First-principles data

SnSiGe (Cm) by DFT-r2SCAN -> ΔH_mix relative to SnSi2 (C2/m) and SnGe2 (C2/m) 7.952 meV/atom
VMnB (Fmmm) by DFT (LDA) -> magnetization M 0.15 μB per atom
MoGaSi (P3212, No. 153), (0001)-oriented surface, 11.0 Å thick film by DFT-PBE -> surface formation energy 1.96 J m⁻²
1T-PtSSe, 2D sheet, 1-layer by PBE+D3(BJ) -> energy of cleavage 0.64 J m⁻²